epsilon-TeI$_4$; rev-vdW-DF2; volume 42 Å³ per atom